Computed values

[harmonic transition-state theory on r²SCAN+rVV10//rev-vdW-DF2] the reaction CH3C(CH2)C(CH2)(CH3)O* + O* → CH3C(CH2)(O)C(CH2)CH2* + OH* on Ru(10-11) (remark: the same calculation in rev-vdW-DF2 missed its lab check on barriers): log10 of the forward rate constant in s⁻¹ at 200 °C, per site at unit coverages = -0.9, log10 of the forward rate constant in s⁻¹ at 300 °C, per site at unit coverages = 1.6, log10 of the forward rate constant in s⁻¹ at 400 °C, per site at unit coverages = 3.3, lg(k_rev/s⁻¹) at 300 °C, site-normalised, unit coverages = 1.3
[harmonic transition-state theory on r²SCAN+rVV10//rev-vdW-DF2] the reaction MoO(CH3)Cl* → MoOCl* + CH3* on Mo(110) (remark: the same calculation in rev-vdW-DF2 missed its lab check on barriers; an earlier saddle may be higher): log10 of the forward rate coefficient in s⁻¹ at 200 °C = 11.2, log10 of the forward rate coefficient in s⁻¹ at 300 °C = 11.4, log10 of the forward rate coefficient in s⁻¹ at 400 °C = 11.6, lg(k_rev/s⁻¹) at 300 °C, site-normalised, unit coverages = 6.1